Calculated properties

h-BN [P63/mmc], N on B's site next to Si on B's site, at the measured lattice, charge +1, atom: N with 3 N at 1.46 to 1.49 Å, part of the defect by DFT-r2SCAN => net Bader charge on N in the ground state 0.02 e, Bader charge difference Δq of N (defective minus pristine crystal) 2.24 e
α-cristobalite-type SiO2(101) with a surface NH2 concentration of 4.9 × 10¹⁸ m⁻², surface N atom (bonded to H and Si, and to Zr of the adsorbate; accepting an H bond from N; level with the adsorbate-free surface's top heavy atom) beside the adsorbed product of the step N-H* + Zr(NMe2)4 → N-Zr(NMe2)3* + HNMe2, coverage 0.61 per nm² by r2SCAN on r2SCAN+rVV10 geometries (remark: one of several forms of this termination; the surface is metastable, as it has a lower form; the product may have lower forms) => N Bader charge (ground state) -1.82 e, Bader charge of N with the core hole (hole charge included) -1.47 e